Computed values

formula & space group & case & functional & defect formation energy for a midgap Fermi level, minimized over the allowed atomic chemical potentials [eV] & interstitial formation energy at mid-gap (elemental reference) [eV] \\
\hline
rhombohedral Sc$_3$IrO$_6$ & #148 & point defect $\mathrm{Be_{i}}$ & the study of a defect (r²SCAN, against HSE06's band edges) & 4.21 & -0.32 \\